Simulation summary

When the CH3⁻ + O2 fragmentation channel in DEA to gaseous CH3OO (parent molecule: methylperoxyl radical) is calculated with ωB97M-V//ωB97X-D3(BJ) (remark: not checked against measurements), the 0 K thermochemical threshold energy is 1.30 eV.

When the process SnCl3(OH)(g) + e⁻ → SnCl2(OH)(g) + Cl⁺(g) + 2e⁻ is calculated with CCSD(T)//ωB97X-D3(BJ) (remark: not checked against measurements), the 0 K thermochemical threshold energy is 16.55 eV.

We ran ωB97M-V//ωB97X-D3(BJ) on the gas-phase electron-impact dissociative ionization e + Ir(NH2)3 → Ir(NH2)2⁺ + NH2 + 2e (remark: not checked against measurements; a ground state's spin is unsure) and found that its 0 K thermochemical threshold energy is 11.35 eV.

We ran PBE0-D3(BJ)//ωB97X-D3(BJ) on the gas-phase ion-pair formation e⁻ + HfCpH3 → HfCpH2⁺ + H⁻ + e⁻ (remark: not checked against measurements) and found that its 0 K thermochemical threshold energy is 8.94 eV.

We ran r²SCAN-D4//ωB97X-D3(BJ) on the electron-induced dipolar dissociation of gaseous HfF(OH)3 into HfF(OH)2⁺ and OH⁻ (remark: not checked against measurements) and found that its 0 K thermochemical threshold energy is 10.88 eV.

We ran PBE0-D3(BJ)//ωB97X-D3(BJ) on the gas-phase dissociative ionization e⁻ + GaMe(NMe3) → Ga(NMe3)⁺ + CH3 + 2 e⁻ (remark: not checked against measurements) and found that its 0 K thermochemical threshold energy is 7.29 eV.

When the gas-phase dissociative ionization e⁻ + PH2(SH) → PH(SH)⁺ + H + 2 e⁻ is calculated with PBE0-D3(BJ)//ωB97X-D3(BJ) (remark: not checked against measurements), the 0 K thermochemical threshold energy is 11.30 eV.

We ran B2GP-PLYP-D3(BJ)//ωB97X-D3(BJ) on the electron-induced dipolar dissociation of gaseous In(O2CH)2 into In(O2CH)⁺ and O2CH⁻ (remark: not checked against measurements) and found that its 0 K thermochemical threshold energy is 7.79 eV.

We ran B2GP-PLYP-D3(BJ)//ωB97X-D3(BJ) on the gas-phase ion-pair formation e⁻ + Zr(NMe2) → Zr⁺ + NMe2⁻ + e⁻ (remark: not checked against measurements; a ground state's spin is unsure; an atom's spin-orbit lowering may be too small) and found that its 0 K thermochemical threshold energy is 9.60 eV.

When the gas-phase dissociative ionization e⁻ + ZrF4(NH3) → ZrF4 + NH3⁺ + 2 e⁻ is calculated with PBE0-D3(BJ)//ωB97X-D3(BJ) (remark: not checked against measurements), the 0 K thermochemical threshold energy is 10.94 eV.

We ran r²SCAN-D4//ωB97X-D3(BJ) on the gas-phase ion-pair formation e⁻ + [AlH3]2 → AlH3⁺ + AlH3⁻ + e⁻ (remark: not checked against measurements) and found that its 0 K thermochemical threshold energy is 11.19 eV.

We ran CCSD(T)//ωB97X-D3(BJ) on the gas-phase dissociative electron attachment e⁻ + Rh(SiH3)(CO)2 → Rh(CO)2⁻ + SiH3 (remark: not checked against measurements) and found that its 0 K thermochemical threshold energy is 0.78 eV.

When the gas-phase dissociative ionization e⁻ + GeH3(SMe) → GeH3⁺ + SMe + 2 e⁻ is calculated with ωB97M-V//ωB97X-D3(BJ) (remark: not checked against measurements), the 0 K thermochemical threshold energy is 11.01 eV.

We ran PBE0-D3(BJ)//ωB97X-D3(BJ) on dissociative electron attachment to gas-phase RuF(CO)3 yielding Ru(CO)3⁻ + F (remark: not checked against measurements) and found that its 0 K thermochemical threshold energy is 2.32 eV.

When the gas-phase ion-pair formation e⁻ + SiBr(OMe)2 → SiBr(OMe)⁻ + OCH3⁺ (rearranged) + e⁻ is calculated with PBE0-D3(BJ)//ωB97X-D3(BJ) (remark: not checked against measurements), the 0 K thermochemical threshold energy is 9.49 eV.

We ran r²SCAN-D4//ωB97X-D3(BJ) on the gas-phase ion-pair formation e⁻ + BMe2Et → BMe2⁺ + C2H5⁻ + e⁻ (remark: not checked against measurements) and found that its 0 K thermochemical threshold energy is 10.43 eV.